First-principles data

underdense amorphous InGaZnO<sub>4</sub> of density 5.24 g/cm³, Ga atom (neighbours O at 1.84, 1.85 and 1.85 Å; nearest metal Ga at 2.77 Å; 1.82 Å from the defect) at an O vacancy (charge +1; the missing O was bonded to 2 Ga and 1 Zn; nearest metals Ga at 1.6 Å, Ga at 1.8 Å, Zn at 2.0 Å, Zn at 3.1 Å and Ga at 3.7 Å) by r2SCAN (remark: a learned potential made the glass; this form is never the stable one in HSE06) => atomic s spin population ρ<sub>s</sub> in the PAW sphere 0.032 electrons, p spin population ρ<sub>p</sub> inside the atom's PAW sphere 0.065 electrons, d spin density integrated over the atom's PAW sphere 0.019 electrons